| Formula | Symmetry | System | Theory | Remark | Result |
|---|---|---|---|---|---|
| half-Heusler lithium zinc arsenide | - | - | PET-OMat-S+D3(BJ) (machine-learned potential) | - | Voigt–Reuss–Hill shear modulus 49.54 GPa; E_Hill 115.1 GPa; C11 112.8 GPa; C12 28.70 GPa; C44 55.26 GPa; Poisson's ratio from the Hill-averaged bulk and shear moduli 0.162 |
| CaRhAg | Imma | - | MACE-MPA-0 (machine-learned potential) | - | volume per atom 20.1 Å³ per atom |
| MgSr2BaTe4 | P2/m, No. 10 | - | DFT (PBEsol) | - | calculated energy band gap 1.36 eV |
| LaCrSi2 | Cmcm | - | r2SCAN meta-GGA | not the ground state | enthalpy of formation -0.54 eV per atom |
| ordered In0.5Ga0.5S | R3m, No. 160 | - | PET-OMat-S+D3(BJ) (machine-learned potential) | - | volume per atom 23.7 Å³ per atom |
| Al4GaInP2As4 | Cm, No. 8 | - | HSE06 hybrid DFT | - | enthalpy of formation -0.57 eV per atom |
| In2CO | R-3m, No. 166 | - | BEEF-vdW | - | enthalpy of formation -0.03 eV per atom |
| ZnSrBaTeO6 | Cm, No. 8 | - | DFT (PBEsol) | - | static k value 25.1 |
| CrHf2N | P63/mmc, No. 194 | - | r2SCAN+rVV10 | not the ground state | net magnetization 0.61 μB per atom |
| MgTe (magnesium telluride) | R3m, No. 160 | at 1 GPa | DFT (PBEsol) | without LO-TO splitting | highest-frequency Γ mode without LO–TO splitting 278 cm-1 |
| CsRbGeBr4 | I4mm | -2% biaxial strain in the (110) plane | r2SCAN meta-GGA | without LO-TO splitting | highest-frequency Γ mode without LO–TO splitting 138 cm-1 |
| HfPt2 | Cmcm | - | DFT (PBEsol) | - | enthalpy of formation -1.03 eV per atom |